{"formula": "rhombohedral AlBiSe₃", "sg": "R3c, rhombohedral", "xc": "DFT (PBE)", "calculated band-gap energy [eV]": 0.97}
{"formula": "trigonal Mn₂MgTe₃", "sg": "P3̄m1, trigonal", "xc": "RPBE", "calculated band-gap energy [eV]": 0.24}
{"formula": "tetragonal MgKSb", "sg": "P4/nmm, tetragonal", "case": "-3% equibiaxial strain in (001)", "xc": "HSE06@PBE", "calculated band-gap energy [eV]": 1.83}
{"formula": "monoclinic GeSiO₄", "sg": "Pc, monoclinic", "case": "+1.5% equibiaxial strain in (001)", "xc": "PBE0@PBE", "calculated band-gap energy [eV]": 7.38}